## B4CN2 (space group R-3m)
a learned potential, harmonic, on a structure that the potential relaxed and DFT didn't results
lowest zone-center optical phonon frequency (MLIP, imaginary shown as negative): 177 cm^-1
ML-potential frequency of the top Gamma-point phonon excluding the LO shift: 1314 cm^-1
lowest phonon frequency at cell-doubling wavevectors from a machine-learning potential (negative if imaginary): -431 cm^-1
wavenumber of the largest imaginary mode from a machine-learned force field (written as negative, 0 if absent): -469 cm^-1
highest phonon frequency from a machine-learned interatomic potential: 1314 cm^-1